Simulation summary

Formula & Space group & Case & Theory & Remark & Substitution energy [eV] \\
\hline
D024 ZrPt3 & P63/mmc & Ta substituting for Zr (site 2 of 2), 1 in 8 & r²SCAN+D3(BJ)-ATM & - & 1.9 \\
LaTaN2O & Fmm2 & C substituting for N (4-fold site), 1 in 12 & SOGGA & doubtful: it includes the strain energy of another functional's geometry & 3.9 \\